Computed values

compound  system  method  remark  ¹⁷O NMR quadrupolar coupling parameter C_Q [MHz]
low-density non-crystalline InGaZnO4 (mass density 4.75 g/cm³)  O atom (bonded to 2 Ga and 1 Zn; 3.08 Å from the defect) at an O vacancy (charge 0; the missing O was bonded to 2 In and 1 Ga; nearest metals In at 1.7 Å, Ga at 1.7 Å, In at 1.8 Å, Zn at 3.4 Å and In at 3.8 Å)  LAK on r2SCAN geometries  such values missed their lab check; a learned potential made the glass  4.74